First-principles data

- clean W(110), surface W atom (bonded to 10 W, and to F of the adsorbate; level with the adsorbate-free surface's top heavy atom; one of 8 alike) beside the adsorbed product of the step WF4* → WF3* + F* (earlier: WF6 dissociates at its bond to F, then the fragment gives F to the face), surface coverage 0.88 nm⁻²: RPBE ΔSCF on r2SCAN+rVV10 geometries (remark: its lab check passed, but had no case like this; the product may have lower forms) W 4f7/2 core-level binding energy relative to E_F (calibrated against one experimental peak) 31.42 eV, W 4f7/2 binding energy shift relative to the substrate peak 0.02 eV